Simulation summary

Compound	Case	Theory	Remark	Result
aqueous-phase splitting of the Ga(OH)2(H2O)-OSn(OH)3 cluster at its Ga-O linkage by HF (model for IGZO, ITO and other In, Ga, Zn or Sn oxides)	3 additional explicit water molecules, 1 M etchant, pathway in which the metal first binds the incoming group	PBE0-D3(BJ)/SMD//B3LYP-D4	this method missed its lab check; includes the metal's uptake of water; the metal may hold too few waters; forms with a further bridge, which can be much lower, were left out	Gibbs free energy of the reactant complex relative to the separated reactants at 25 °C -57.4 kJ/mol; free energy of activation from the separated reactants to the first transition state at 25 °C (Ga–F bond formation with 3 hydrogen transfers) -46.0 kJ/mol; ΔG‡(TS2) with respect to the separated reactants for Ga–O bond scission at 25 °C -47.9 kJ/mol; G(product complex) − G(separated reactants) at 25 °C -53.9 kJ/mol
Ge-O bond breaking by HF(aq) in GeO2 modeled as a Ge(OGeH3)2(OH)-OGeH3 cluster	associative pathway, 3 additional explicit waters, etchant concentration 1 mol/L	r2SCAN-D4/SMD//B3LYP-D4	this method missed its lab check	Gibbs free energy of the reactant complex relative to the separated reactants at 25 °C 6.5 kJ/mol; ΔG‡(TS1) vs. separated reactants (Ge–F formation, 25 °C) 34.9 kJ/mol; free-energy difference at 25 °C (first intermediate, an adduct, minus separated reactants) 9.2 kJ/mol; G(TS2) − G(separated reactants) for H transfer at 25 °C 14.9 kJ/mol; G(INT2, adduct) − G(separated reactants) at 25 °C 3.2 kJ/mol; G_rel of the 3rd intermediate (adduct, T = 25 °C, zero at isolated reactants) 7.5 kJ/mol
Al-O bond breaking by H3PO4(aq) in Al2O3 modeled as an Al(OH)2(H2O)-OAl(OH)2(H2O) cluster	3 additional explicit water molecules, 1 M etchant, pathway in which the metal first binds the incoming group	ωB97M-V/SMD//B3LYP-D4	this method missed its lab check; includes the metal's uptake of water; the metal may hold too few waters; forms with a further bridge, which can be much lower, were left out	Gibbs free energy of the reactant complex relative to the separated reactants at 25 °C -46.8 kJ/mol; ΔG‡(TS1) vs. separated reactants (Al–O formation, 25 °C) -28.4 kJ/mol; ΔG of the intermediate vs. separated reactants (bond intact, new ligand other than H2O on the metal, 25 °C) -68.5 kJ/mol; ΔG‡(TS2) with respect to the separated reactants for Al–O bond scission at 25 °C -15.9 kJ/mol; G(product complex) − G(separated reactants) at 25 °C -60.1 kJ/mol
the aqueous cleavage of the Si-O bond of Si(OH)F2-OSiH3 (a cluster model of SiO2) by OH⁻	no further explicit waters, etchant at 1 mol/L, associative path	ωB97M-V/C-PCM//B3LYP-D4	this method missed its lab check; with so few waters the separated reactants lie too high, so the etchant seems too reactive	Gibbs free energy of the reactant complex relative to the separated reactants at 25 °C -107.3 kJ/mol; first transition-state free energy with respect to infinitely separated reactants (silicon–oxygen bond formation and hydrogen transfer, 25 °C) -40.4 kJ/mol; free energy ΔG of the reaction intermediate referenced to infinitely separated reactants (adduct, 25 °C) -139.4 kJ/mol; ΔG‡(TS2) with respect to the separated reactants for Si–O bond scission at 25 °C -73.0 kJ/mol; G(product complex) − G(separated reactants) at 25 °C -99.7 kJ/mol